First-principles data

formula & symmetry & case & functional & remark & result \\
\hline
a-InZnO (In:Zn = 2:1) & - & In atom (bonded to 7 O; to 6 O without the defect; 2.74 Å from the defect) at interstitial H (charge -1; as a hydroxyl; nearest metals In at 2.5 Å, Zn at 2.6 Å, In at 2.7 Å, In at 2.9 Å and In at 2.9 Å) & LAK on r2SCAN geometries & such values missed their lab check, which had only other elements; a learned potential made the glass; it may ionize in a larger cell; metals trap two of the electrons, and in HSE06 such forms are almost never as stable as charge +1; includes a lasting rearrangement of the glass; the sign means little, as η is near 1 & C_Q (e²qQ/h) of ¹¹⁵In -115 MHz \\
amorphous InGaZnO4 (cooled at 270 K/ps) & - & 11 non-hydroxyl O atoms (those within 4 Å of the defect) at interstitial H (charge +1; as a hydroxyl; nearest metals In at 2.4 Å, In at 2.6 Å, Zn at 2.8 Å, Zn at 2.8 Å and Ga at 2.8 Å) & r²SCAN & not checked against measurements; a learned potential made the glass; without the cell's charged background, about 0.2 eV higher per unit of positive charge & mean initial-state chemical shift in O 1s binding energy with respect to the same sites in the defect-free host 0.20 eV \\
a-InZnO (In:Zn = 1:3) & - & O atom (bonded to 1 In and 2 Zn; 1.51 Å from the defect) at interstitial H (charge +1; as a hydroxyl; nearest metals Zn at 2.3 Å, Zn at 2.3 Å, Zn at 2.5 Å, Zn at 2.5 Å and In at 2.6 Å) & LAK on r2SCAN geometries & such values missed their lab check; a learned potential made the glass & ¹⁷O quadrupolar coupling constant C_Q 3.26 MHz \\
pyrrole adsorbed on a free monolayer of MoS2 & - & coverage 0.72 per nm², intact & ωB97M-V//r2SCAN+rVV10 & not checked against measurements & electronic adsorption energy ΔE$_{ads}$, exothermic negative -0.55 eV \\
InP(110) surface carrying 4.1 adsorbed fluorine atoms per nm², with no adsorbates beforehand & - & removal of one surface atom as PF3(g), 1.47 nm^2 surface supercell & HSE06//r2SCAN+rVV10 & not checked against measurements; a rebuilt layer, which a real surface needn't reach; an upper bound & removal energy at the easiest site found, with any ligands taken from the surface 0.39 eV \\
barium–lutetium neutral-atom pair in isolation & - & lowest electronic state found, classical scattering, repulsive part of the potential, Ba projectile on a stationary Lu target, lab-frame energy & scalar-relativistic r2SCAN & not checked against measurements & nuclear stopping cross section per target atom at a projectile energy of 178 eV 510 eV Å²; nuclear stopping cross section per target atom at a projectile energy of 535 eV 973 eV Å²; nuclear stopping cross section per target atom at a projectile energy of 1785 eV 1840 eV Å²; nuclear stopping cross section per target atom at a projectile energy of 5355 eV 3120 eV Å² \\
Si0.5Ge0.5(100)-(2×1), with one H on each dimer atom & - & band of the antisymmetric C-H stretch of CH3 bonded to Si (6 modes per cell) at the reacting site after the step Si-H* + SiMe3(NMe2) → Si-SiMe3* + HNMe2, 1.2 nm² cell & rev-vdW-DF2 & one random arrangement of the alloy; the product may have lower forms & harmonic band position averaged over modes with intensities as weights 3006 1/cm \\
Laves phase KBi$_{2}$ & - & r2SCAN-relaxed structure & r2SCAN + Boltzmann transport with a constant mean free path & this method missed its lab check; without dispersion, so weakly bound layers or chains may lie too far apart; the bands' parts of the mean Hall coefficient nearly cancel, so unequal scattering could change even its sign & effective carrier density derived from the magnitude of the averaged Hall coefficient at 295 K 10.3 ×10²² cm⁻³; carrier Hall mobility normalised to a mean free path of 1 nm at 295 K 0.420 cm² V⁻¹ s⁻¹ \\
W & Pm-3n & [100](001) slip, interplanar spacing 1.26 Å at the slip plane & LDA on r2SCAN geometries & not checked against measurements & γ$_{usf}$ with in-plane atomic positions held fixed and relaxation along the plane normal 3577 mJ/m² \\
conversion of adsorbed TaI$_{5}$ and adsorbed AlH$_{2}$ into adsorbed TaI$_{4}$ and adsorbed AlH$_{2}$I on Al-terminated Al$_{3}$Ta(110) & - & - & harmonic transition-state theory on r2SCAN+rVV10//rev-vdW-DF2 & the same calculation in rev-vdW-DF2 missed its lab check on barriers; a lower minimum lies just before the saddle; further bonds break past the saddle & log₁₀(k$_{1}$/s⁻¹), forward step, per site with θ = 1 for each adsorbed reactant, T = 200 °C 11.3; log₁₀(k$_{1}$/s⁻¹), forward step, per site with θ = 1 for each adsorbed reactant, T = 300 °C 11.5; log₁₀(k$_{1}$/s⁻¹), forward step, per site with θ = 1 for each adsorbed reactant, T = 400 °C 11.6 \\
loss of one H atom from adsorbed CH$_{4}$ to the Ir(111) surface, leaving CH$_{3}$* and H*, at a CH precoverage of 7.8 per nm² & - & cell cross-section 1.03 nm^2 & harmonic transition-state theory on optB88-vdW//rev-vdW-DF2 & the same calculation in rev-vdW-DF2 missed its lab check on clean surfaces' barriers & log10(k$_{1}$/s⁻¹), forward step, T = 200 °C -1.8; log10(k$_{1}$/s⁻¹), forward step, T = 300 °C 0.2; log10(k$_{1}$/s⁻¹), forward step, T = 400 °C 1.7; log10(k$_{rev}$/s⁻¹) at 300 °C, per site at unit coverages 6.1; log₁₀ of the reaction probability per gas-surface collision at 300 °C, without blocking by the layer -10.6 \\
a free-standing (011) film of 7 cation layers cut from polar orthorhombic (Pca21) Hf0.5Zr0.5O2 & - & polar axis c, Hf and Zr in alternate planes, bare & r2SCAN+rVV10 & not checked against measurements; it may have no barrier to the lower form; only metastable & ⟨d$_{M}$–O⟩ for μ_2-O at the negative polar surface 2.00 angstrom; average net Bader charge of O with 2 cation neighbors at the P− surface -1.25 e; ⟨d$_{M}$–O⟩ for μ_3-O at the negative polar surface 2.12 angstrom; average net Bader charge of O with 3 cation neighbors at the P− surface -1.31 e \\
a single Ag adatom on bare MgO(100) & - & unreacted with the surface & rev-vdW-DF2 & the same calculation in r2SCAN+rVV10 missed its lab check & single-atom adsorption strength relative to the gas-phase atom (higher = more strongly bound) 0.57 eV \\
gas-phase reaction WOCl⁻ → WO + Cl⁻ & - & - & ωB97M-V//ωB97X-D3(BJ) & not checked against measurements; a ground state's spin is unsure & dissociation energy (T = 0 K) 2.81 eV \\
m-ZrO$_{2}$(-111) hydroxylated with 4.5 bridging OH nm⁻² & - & reaction O-H* + HfCl4 → O-HfCl3* + HCl at a full inhibitor layer of butanethiol (bound by BuSH + OH* → C4H9S* + H2O; 3.0 per nm²), 1.33 nm² slab cell, gas phase at 10 Pa & transition-state theory on r2SCAN+rVV10 & not checked against measurements; from a constrained structure, not a true saddle; the products lie above the transition state; with estimated vibrations & Arrhenius activation energy for reaction from the adsorbed state (250 °C) 1.16 eV; lg(A/s⁻¹) for the forward reaction of the adsorbed reactant, T = 250 °C 13.1; log k (base 10, k in s⁻¹) for the surface reaction from the adsorbed state at 250 °C 1.9; log10 of the reaction probability per surface collision at 250 °C 0.0 \\
aqueous reaction CH3C(O)OOH + SiF3(Si(SiH3)3) → CH3COOH + SiF3(OSi(SiH3)3) & - & 1 M undissociated species in pure water, implicit solvent only & ωB97M-V/SMD//B3LYP-D4 & checked against only a few measurements & free energy of reaction ΔG$_{r}$ (T = 25 °C) -500.3 kJ mol⁻¹; reaction energy (electronic, no ZPE or thermal corrections) -505.8 kJ mol⁻¹ \\